DFT results

formula & symmetry & functional & result \\
\hline
Sn₂Sb₁₂P₇ & P3̄, No. 147 & r²SCAN & mass density 5.08 g/cm³; atomization energy per atom 2.78 eV atom⁻¹; D(EF) 0.369 per eV per atom \\
LiMg₃InAl & P4mm, No. 99 & r²SCAN & mass density 2.98 g/cm³; energy relative to competing phases 74 meV per atom; atomization energy per atom 2.19 eV atom⁻¹; D(EF) 0.34 per eV per atom \\
BeThB₂O₆ & Pca2₁, No. 29 & r²SCAN & mass density 6.84 g/cm³; energy relative to competing phases 20 meV per atom; atomization energy per atom 7.04 eV atom⁻¹ \\
HgIBr & Cc, No. 9 & r²SCAN+rVV10 & mass density 6.20 g/cm³; energy relative to competing phases 27 meV per atom; atomization energy per atom 1.64 eV atom⁻¹ \\
CsCd₄As₃ & P4̄3m, No. 215 & r²SCAN & mass density 5.05 g/cm³; energy relative to competing phases 205 meV per atom; atomization energy per atom 1.86 eV atom⁻¹; D(EF) 0.09 per eV per atom \\
LuCoSi3 & Cmmm & r²SCAN & mass density 6.77 g/cm³; atomization energy per atom 5.21 eV atom⁻¹; D(EF) 0.44 per eV per atom \\
ordered In₀.₅Ga₀.₅I & Amm2, No. 38 & r²SCAN+rVV10 & mass density 5.40 g/cm³; energy relative to competing phases 63 meV per atom; atomization energy per atom 2.55 eV atom⁻¹ \\
ZrAs & Fm3̄m, No. 225 & r²SCAN+rVV10 & mass density 6.84 g/cm³; energy relative to competing phases 63 meV per atom; atomization energy per atom 5.81 eV atom⁻¹; D(EF) 0.50 per eV per atom \\